First-principles data

compound & symmetry & system & method & ionization potential [eV] \\
\hline
titanium oxide (TiO$_{2}$) & - & (100) surface slab, slab thickness of about 9 Å & HSEsol & 8.82 \\
Ge2BiSbTe5 & Cm & (010) surface, 12.1 Å film & HSE & 4.92 \\